DD-RSH-CAM predicts that Ti substituting for Al in wurtzite AlN (P6$_3$mc) has a classical activation energy for non-radiative capture of a hole by the defect with charge 0 of 2.47 eV and an emission peak energy for radiative hole capture in charge state 0 of 3.02 eV.

r2SCAN with HSE06 band edges gives Ni substituting for Ti in orthorhombic O$_3$SrTi (Imma) (remark: further charges may be stable; By its imaginary polar vibration the perfect crystal would distort at 0 K, and these numbers are for the undistorted form) a classical energy barrier to non-radiative electron capture by the defect in charge state 0 of 0.22 eV.

r2SCAN with HSE06 band edges gives a Ti self-interstitial in monoclinic O$_9$P$_2$Sr$_2$Ti (Cc) (remark: further charges may be stable) a classical activation energy for non-radiative capture of a hole by the defect with charge +3 of 0.59 eV.

r2SCAN with HSE06 band edges predicts that F substituting for O in calcite-type CO$_3$Zn has a classical activation energy for non-radiative capture of a hole by the defect with charge 0 of 0.20 eV.

r2SCAN with HSE06 band edges predicts that a Ti self-interstitial in orthorhombic O$_{16}$Sn$_7$Ti (Immm) has a classical activation energy for non-radiative capture of a hole by the defect with charge +3 of 0.29 eV.

r2SCAN with HSE06 band edges gives Si substituting for B in rhombohedral B$_2$Ba$_2$MgO$_6$ (R$\bar{3}$m) a classical activation energy for non-radiative capture of a hole by the defect with charge 0 of 0.42 eV.

r2SCAN with HSE06 band edges gives a N-on-Zn antisite defect in wurtsalt N$_2$ZnZr (P3m1) a classical activation energy for non-radiative capture of a hole by the defect with charge +2 of 0.04 eV.

r2SCAN with HSE06 band edges predicts that Mn substituting for Te in monoclinic Ag$_6$O$_{20}$Te$_4$W$_3$ (C2/c) (8f site at (0.08, 0.36, 0.04)) has a classical energy barrier to non-radiative electron capture by the defect in charge state 0 of 0.21 eV.